First-principles data

Q: What does transition-state theory on optB88-vdW//r2SCAN+rVV10 give for the reaction [C4H9S]* + MoCl5 → Cl* + [C4H9S]MoCl4 at a full inhibitor layer of butanethiol (bound by BuSH + OH* → C4H9S* + H2O; 4.1 per nm²) on amorphous WO3 with 4.1 OH/nm² (model of the native oxide on W) (1.46 nm² surface unit cell, gas-phase pressure of 10 Pa) (remark: not checked against measurements; a lower path may exist; a structure isn't fully relaxed; an unconfirmed saddle; one patch of a glass that a learned potential made; other bonds change too; with estimated vibrations)?
A: The log10 of the backward rate constant (s⁻¹) at 400 °C is 8.5.

Task: estimate the PBEsol (partly with r2SCAN force constants) + T-matrix and Boltzmann transport result for a Cd(In) center in cubic InP (space group F-43m) (charge state -1, free-carrier scattering neglected) (remark: the same calculation in r2SCAN missed its lab check on dopants that give free carriers; the defect's scattering is probably a little low).
Answer: defect density required to reduce the lattice thermal conductivity by 10% at 300 K 2.6e+19 cm^-3 and defect density required to reduce the lattice thermal conductivity by 50% at 300 K 4.9e+20 cm^-3

Task: estimate the B2GP-PLYP-D3(BJ)//ωB97X-D3(BJ) result for the gas-phase ion-pair formation e⁻ + SnH(OMe)3 → SnH(OMe)2⁻ + OCH3⁺ (rearranged) + e⁻ (remark: not checked against measurements).
Answer: thermochemical threshold at 0 K 7.91 eV

Q: What does r2SCAN ΔSCF on r2SCAN+rVV10 geometries give for a surface Mo atom (bonded to 10 Mo, and to C and O of the adsorbate; 0.1 Å above the adsorbate-free surface's top heavy atom) beside intact adsorbed acetic acid on Mo(110) (clean surface) (θ = 0.89 nm⁻²)?
A: The Mo 3d5/2 core-electron binding energy (CEBE) from EF on a scale anchored to one measured line is 227.80 eV, the XPS chemical shift of Mo 3d5/2 from the substrate component is -0.10 eV, the Mo 3d5/2 BE shift from the substrate line (initial-state part only) is 0.02 eV and the Mo 3d5/2 XPS shift due to final-state effects, measured from the substrate's own peak is -0.12 eV.

Task: estimate the LAK on r2SCAN geometries result for a Zn atom (bonded to 4 O; 2.84 Å from the defect) at an O vacancy holding two H (charge 0; as two H on metals; the missing O was bonded to 1 In, 1 Ga and 1 Zn; nearest metals Zn at 2.1 Å, In at 2.1 Å, Zn at 2.7 Å, Ga at 3.0 Å and Ga at 3.1 Å) in non-crystalline InGaZnO4 formed by cooling at 3 kelvin per picosecond (remark: such values missed their lab check; a learned potential made the glass).
Answer: ⁶⁷Zn quadrupolar coupling constant C_Q 22.1 MHz

Q: What does r2SCAN + Landauer transport give for the Σ51 (1 1 10)[1-10] symmetric tilt grain boundary in bcc Ta (remark: this method missed its lab check)?
A: The resistance-area product is 0.571 fΩ m², the mean probability of electron backscattering at the interface is 50.2 % and the Landauer conductance per unit cross-sectional area is 0.8797 ×10¹⁵ S/m².

Q: What does CCSD(T)//ωB97X-D3(BJ) give for the gas-phase dissociation SiPh(OMe) → Si(OMe) + Ph (remark: not checked against measurements)?
A: The bond dissociation energy D_0 is 3.72 eV.

Q: What does harmonic transition-state theory on optB88-vdW//rev-vdW-DF2 give for splitting of chemisorbed Al(CH3) into a aluminum adatom and adsorbed CH3 on IrAl(110) with a mixed aluminum/iridium termination (remark: the same calculation in rev-vdW-DF2 missed its lab check on barriers; the barrier may be too low, as DFT didn't follow the whole path)?
A: The decadic logarithm of the forward rate coefficient in s⁻¹ at 200 °C is -5.1, the decadic logarithm of the forward rate coefficient in s⁻¹ at 300 °C is -2.0, the decadic logarithm of the forward rate coefficient in s⁻¹ at 400 °C is 0.1 and the lg(k_rev/s⁻¹) at 300 °C, site-normalised, unit coverages is 6.2.

Task: estimate the transition-state theory on optB88-vdW//r2SCAN+rVV10 result for the reaction RuO4 → RuO3* + O* at a full inhibitor layer of pivalic acid (bound by tBuCOOH → C5H9O2* + ½ H2; 3.4 per nm²) on bare Cu(111) (1.48 nm² cell, gas at 10 Pa) (remark: not checked against measurements; from a constrained structure, not a true saddle; the inhibitors move aside, over an unknown barrier; the product can fall back, so it assumes a further step that takes 1 s; with estimated vibrations).
Answer: log10 of the net turnover frequency in s⁻¹ at 150 °C, neglecting competing reactions -6.6, log10 of the net turnover frequency in s⁻¹ at 250 °C, neglecting competing reactions -5.2 and log10 of the net turnover frequency in s⁻¹ at 350 °C, neglecting competing reactions -4.3

Task: estimate the CCSD(T)//ωB97X-D3(BJ) result for the removal of one oxygen atom from an isolated RuOF3 molecule to leave RuF3 (remark: not checked against measurements; some of this molecule's thresholds have a large triples correction).
Answer: bond dissociation energy D_0 4.04 eV

Task: estimate the r²SCAN result for a Zn atom (neighbours O at 1.88, 1.91, 1.95 and 2.32 Å; nearest metal Ga at 2.95 Å; 4.86 Å from the defect) at an O vacancy holding one H (charge 0; as H on metal; the missing O was bonded to 1 Ga and 3 Zn; nearest metals Ga at 1.8 Å, Zn at 2.0 Å, Zn at 2.0 Å, Zn at 2.6 Å and In at 3.3 Å) in amorphous 1:3:6 indium-gallium-zinc oxide (remark: a learned potential made the glass; this form is never the stable one in HSE06).
Answer: s-orbital spin population in the atom's PAW sphere 0.002 electrons, l = 1 projected spin population in the atom's PAW augmentation sphere 0.001 electrons and d component of the site-projected spin magnetisation (PAW sphere) 0.000 electrons

Q: What does HSE06 on r2SCAN geometries give for Al-substituted Ge (Fd-3m, dopant site fraction 3.12%, dopant density 1.4×10²¹ cm⁻³) (periodically repeated neutral dopants, lattice constants fixed at the undoped r2SCAN values, no SOC, L-point conduction band edge) (remark: not checked against measurements)?
A: The shift of the valence band maximum on doping, referenced to the host atomic cores is 0.131 eV, the fraction of spectral weight preserved at the valence band edge is 97 %, the projection of the VBM state onto Al is 2.3 %, the change in CBM energy due to doping, with the host atom cores as reference is 0.113 eV, the band-unfolding weight of the CBM state is 94 % and the CBM weight on Al is 1.3 %.

Task: estimate the PBE0-D3(BJ)//ωB97X-D3(BJ) result for the GaH2⁺ + NH2 + 2e⁻ channel in electron ionization of gas-phase GaH2(NH2) (remark: not checked against measurements).
Answer: thermochemical threshold at 0 K 10.90 eV

Q: What does LC-ωPBE-D3(BJ)/SMD//B3LYP-D4 give for the aqueous cleavage of the Si-O bond of SiH-O at a corner of the cage Si4O6, whose other corners bear H (a cluster model of hydrogen silsesquioxane) by HF (1 M etchant, 3 more waters treated explicitly, associative channel) (remark: this method missed its lab check)?
A: The maximum Gibbs energy rise from the reactants or any minimum to a later transition state at 25 °C is 39.9 kJ/mol and the log₁₀(k_TST/s⁻¹) per bond (25 °C, [etchant] = 1 M) is 5.8.

Q: What does LC-ωPBE give for an As dangling bond (backed by one As, one Ga and one In) near the interface of Al2O3 on As-terminated In0.5Ga0.5As(001) (1.4 Å into the In0.5Ga0.5As from interface 2, the lower As-terminated (001) face of In0.5Ga0.5As against Al2O3, total charge 0, reaction: among the atoms of As• + H2O, a step that breaks O-H and forms As-H) (remark: one path at one site in one model; the reactants have a lower arrangement; not checked against measurements)?
A: The ΔE = E_final − E_initial is -0.19 eV.

Q: What does optB88-vdW//rev-vdW-DF2 give for SiI2N(C(CH3)(NCH3))(CH3) adsorbed at the δ-Ni2Si(100) facet terminated by nickel atoms (cell edges ordered b < a < c) (remark: the same calculation in rev-vdW-DF2 missed its lab check; some starts fell apart, so it may be short-lived)?
A: The E_form relative to CH4, NH3, SiH4, HI and H2 gases is -0.39 eV.

Q: What does GGA-PBEsol give for the coincidence interface of Cu(111) with Ta-terminated rock-salt TaN(111) (matched at 13:9 surface cells, rotated by 13.9°, TaN strained by -2.3% and -2.3%) (remark: not checked against measurements; an idealized interface; the partner has distorted)?
A: The work of cleaving inside the Cu, leaving its interfacial layer attached is 3.02 J/m^2.

Task: estimate the ωB97M-V/SMD//B3LYP-D4 result for the aqueous cleavage of the Si-C bond of Si(OH)3-CH=CH2 (a cluster model of a low-k film, as made or after a plasma) by water (3 further explicit waters, in pure water, direct path with no adduct) (remark: this method missed its lab check; the change with temperature is unreliable; a lower path may exist).
Answer: maximum Gibbs energy rise from the reactants or any minimum to a later transition state at 80 °C 175.8 kJ/mol, lg(k/s⁻¹) per bond from Eyring theory in pure H2O at 80 °C -13.1, maximum Gibbs energy rise from the reactants or any minimum to a later transition state at 160 °C 190.1 kJ/mol and lg(k/s⁻¹) per bond from Eyring theory in pure H2O at 160 °C -10.0

Q: What does r²SCAN give for an O atom (bonded to 1 Si at 1.65 Å and 2 Hf at 2.12 to 2.35 Å; bonded to the added Si; 4.4 Å into the amorphous HfO2 from the electrode's outer plane) at Si on Hf's site (3.4 Å into the amorphous HfO2 from the electrode's outer plane) in a stack of junction of amorphous HfO2 and amorphous SiO2 between TiN(001) slabs with its oxygen content raised by 1.7 atoms per square nanometer (remark: one small model of the interface; includes a wider rearrangement of the stack)?
A: The ground-state Bader charge of O is -1.54 e and the number of electrons gained by the core-ionized atom in bands within ~1 eV of EF is 0.00.

Q: What does r2SCAN on HSE06 geometries give for a nearest-neighbor V(C)–O(C) pair in C (space group Fd-3m) (charge -2, spin 1, about Cs symmetry, nucleus: C with 4 C at 1.54 to 1.56 Å, 4.42 Å from the atom with the most spin, mean of 2 alike)?
A: The spin density integrated over the atom's Voronoi cell is 0.030 electrons.

Task: estimate the r2SCAN+rVV10 result for polar orthorhombic ZrO2 with Ce substituting for 6.25% of the cations ((111) film, +1% biaxial strain, Zr30Ce2O64 SQS cell, single domain, axis 1 = long axis, axis 3 ∥ P (fluorite reference)) (remark: not checked against measurements).
Answer: d33,f along the film normal -2.30 pm/V

Task: estimate the transition-state theory with Eckart tunneling on r2SCAN-D4//ωB97X-D3(BJ) result for the gas-phase ligand exchange SiH3N(CH3)2 + AlH(CH3)2 → SiH4 + Al(N(CH3)2)(CH3)2 (remark: not checked against measurements; overstated, as the saddle lies below the reactants).
Answer: log₁₀ of the second-order rate constant (cm³ molecule⁻¹ s⁻¹) in the infinite-pressure limit at 100 °C -9.5, log₁₀ of the second-order rate constant (cm³ molecule⁻¹ s⁻¹) in the infinite-pressure limit at 200 °C -10.5, log₁₀ of the second-order rate constant (cm³ molecule⁻¹ s⁻¹) in the infinite-pressure limit at 300 °C -11.4 and log₁₀ of the second-order rate constant (cm³ molecule⁻¹ s⁻¹) in the infinite-pressure limit at 400 °C -12.0

Q: What does rev-vdW-DF2 give for CH2CHCHCH2/Ru(10-11) (0.93 nm² surface supercell)?
A: The average adsorption energy per adsorbate at a coverage of 1.1 nm⁻² (negative if bound) is -2.75 eV, the average adsorption energy per adsorbate at a coverage of 2.2 nm⁻² (negative if bound) is -2.65 eV, the average adsorption energy per adsorbate at a coverage of 3.2 nm⁻² (negative if bound) is -2.46 eV and the average adsorption energy per adsorbate at a coverage of 4.3 nm⁻² (negative if bound) is -1.81 eV.

Q: What does optB86b-vdW on r2SCAN geometries give for Ru on O's site in IrO2 (space group P42/mnm) (rich limits set by the pure elements or spontaneous vacancies, ignoring other compounds) (remark: not checked against measurements)?
A: The E_sol(Ru), Ir-rich, μ_Ru = E_bulk(Ru) is 5.22 eV and the E_sol(Ru), O-rich, μ_Ru = E_bulk(Ru) is 6.64 eV.